Calculated properties

When NiSi2 ALD (thermal, substrate: Si-terminated NiSi2(111), pulse 1: Ni(N,N'-dimethylacetamidinate)2, pulse 2: SiH4, pulse 3: H2) (doses: 10 Pa for 2 s then 100 Pa for 10 s then 100 Pa for 10 s, with 5 s purges, Me-amd: N,N'-dimethylacetamidinate) is calculated with a mean-field microkinetic model on optB88-vdW//rev-vdW-DF2 (worse than guessing on published processes) (remark: this model missed its lab check; growth from the precursor alone may be false; the precursor already loosens a ligand as it lands; the model has no sink for the precursor's carbon, so any that stays limits growth; saturation is unsure, as dense layers rebuild the surface; self-limited growth, off the film's composition, with solid C favoured; the amount may depend on the film's assumed reach), the net Ni deposition per ALD cycle at 400 °C is 18 atoms/nm² and the net Si deposition per ALD cycle at 400 °C is 8.4 atoms/nm².
When thermal ALD of NiSi on Ni/Si-terminated NiSi(111) from Ni(CO)4, then SiH2I2 (doses: 10 Pa for 2 s then 100 Pa for 10 s, with 5 s purges) is calculated with a mean-field microkinetic model on rev-vdW-DF2 (worse than guessing on published processes) (remark: this model missed its lab check; growth from the precursor alone may be false; the model has no sink for the precursor's carbon, so any that stays limits growth; some by-products' volatility is assumed; self-limited growth, off the film's composition, with solid SiC favoured), the net Ni deposition per ALD cycle at 200 °C is 4.1 atoms/nm² and the net Si deposition per ALD cycle at 200 °C is 6.0 atoms/nm².